Computed values

Crystal & Case & Method & Remark & Result \\
\hline
pristine Co(0001) surface & reaction F* + SiMe3* → SiMe3F (ligand's removal by a reducing agent's fragment; following SiMe3F → SiMe3* + F*; the grafted Si is bonded to three Co of the surface), 0.84 nm² surface cell & RPBE//r2SCAN+rVV10 & not checked against measurements & ΔE_rxn (separated products) -1.28 eV \\
*SiClOCH₃ decomposition to *CH₃O + *SiCl over the Si-terminated (021) facet of ZrSi₂ (lattice constants c < a < b) & - & rev-vdW-DF2 & not checked against measurements & ΔE of reaction with adsorbates at infinite separation -0.76 eV \\
surface reaction SiH₃Cl* → SiH₃* + Cl* over CoSi(100) (Co/Si termination) at a Me-amd coverage of 3.2 per nm² & 1.56 nm² cell, Me-amd: N,N'-dimethylacetamidinate & RPBE//rev-vdW-DF2 & not checked against measurements; the surface itself rearranges; the layer rearranges into a higher form than its reference, and a lower one may exist; it may split as it lands; the layer rearranges into a lower form than its reference; the layer has a lower arrangement that the search missed & ΔE of reaction with adsorbates at infinite separation -0.57 eV \\
Al(CH₃CH(CH₂)CH₃)2* → Al(CH₃CH(CH₂)CH₃)* + CH₃CH(CH₂)CH₃* on Al-terminated NiAl(100) & - & rev-vdW-DF2 & this method puts whole depositions too far uphill & ΔE of reaction with adsorbates at infinite separation -0.84 eV \\
*NH₂NH → *NH₂N + *H over Ir(100) & - & RPBE//rev-vdW-DF2 & not checked against measurements & ΔE of reaction with adsorbates at infinite separation -0.23 eV \\
hydroxylated (101) face of α-cristobalite (SiO₂) bearing 4.9 Q³ silanols per nm² & etch step (*NH)Si(CH3)3 + HF(g) → *NH2 + SiF(CH3)3(g) (HF breaking the last Si-N back bond), 1.63 nm² surface cell & HSE06-D3(BJ)//r2SCAN+rVV10 with a CCSD(T) cluster correction & not checked against measurements & ΔE (separated reactants → separated products) -0.58 eV; reaction energy from separated reactants to adsorbed products -1.11 eV; E_des of the gaseous product 0.53 eV \\
AlN(101̄0) with coadsorbed OH (one on each surface Al) and H (one on each surface N) & etch step *NH + HCl(g) → Cl (held as an anion, near the surface but with no covalent bond to it) + *NH-H (HCl splitting its H-Cl bond), 0.93 nm² surface cell & r2SCAN+rVV10 & not checked against measurements; other bonds change too; the surface is metastable, as it has a lower form & relative energy of the product (separated reactants = 0) -0.82 eV \\
*NH₃ → *NH₂ + *H on C₂H₅*-precovered Ru(0001), 3.9 C₂H₅* nm⁻² & surface cell area 1.02 nm² & r2SCAN+rVV10//rev-vdW-DF2 & not checked against measurements & ΔE of reaction with adsorbates at infinite separation -0.32 eV \\
(110)-oriented Si with an otherwise H-saturated surface & reaction GeCl3* + H* → GeCl2* + HCl(g) (elimination from an adsorbed fragment; the group's Cl leaves with the other site's H, and its Ge atom bonds to that site) at two bonded surface atoms (Ge-GeCl3 and Ge-H), 1.25 nm² supercell & HSE06-D3(BJ)//r2SCAN+rVV10 with a ωB97M-V cluster correction & not checked against measurements & reaction energy to the separated products 2.24 eV; reaction energy with the products still adsorbed 2.01 eV; energy of desorption of the volatile reaction product 0.23 eV \\
surface reaction CH₃CH₂I(ads) → C₂H₅(ads) + I(ads) on Cp-covered Rh(111) (1.9 Cp nm⁻²) & surface cell area 1.57 nm² & RPBE//rev-vdW-DF2 & not checked against measurements & ΔE of reaction with adsorbates at infinite separation -1.28 eV \\
the reaction SiH3Cl* → SiH3* + Cl* on Si-terminated tetragonal MoSi2(112) precovered with 16.9 F per nm² & 1.24 nm² cell & r2SCAN+rVV10//rev-vdW-DF2 & not checked against measurements; the surface itself rearranges; the layer rearranges into a higher form than its reference, and a lower one may exist; the layer has a lower arrangement that the search missed; may include a further rebuilding of the surface & ΔE of reaction with adsorbates at infinite separation 1.11 eV \\
amorphous Si₂₈B₆P₄O₇₅ (BPSG, 3 B : 2 P : 14 Si) & reaction P-O + H2S → P-SH + H-O of one molecule with one P-O bond, for one 1.58 Å P–O bond chosen for a low-energy transition state, attacked P bonded to 4 O, leaving O bonded to 1 P and 1 Si with a bond angle of 131° & r2SCAN on r2SCAN+rVV10 geometries & the same calculation in r2SCAN+rVV10 missed its lab check on reaction energies; the glass is a bond-switching model & ΔrE relative to the infinitely separated molecule and glass, negative if exoergic 0.33 eV \\